DFT results

Pca2₁ ZrO₂ with Gd on 6.25% and Ta on 6.25% of the cation sites (zero stress, one Zr₂₈Gd₂Ta₂O₆₄ special quasirandom structure (SQS)) was studied in DFT-r2SCAN, where its direction-averaged clamped-strain static permittivity equals 26.6, its static relative permittivity ε_r along the long axis a at constant strain equals 22.3, its static dielectric constant along b at fixed strain equals 29.1 and its static dielectric constant along the polar c axis at fixed strain equals 28.4.